When a Zn atom (bonded to 4 O; 3.80 Å from the defect) at interstitial H (charge +1; as a hydroxyl; nearest metals In at 2.6 Å, In at 2.7 Å, Ga at 3.0 Å, Ga at 3.1 Å and Zn at 3.1 Å) in a-InGaZnO4 at a low density of 5.24 g/cm³ is calculated with HSE06 on r2SCAN geometries (remark: such values missed their lab check; a learned potential made the glass), the electric quadrupole interaction constant C_Q(⁶⁷Zn) is 16.5 MHz.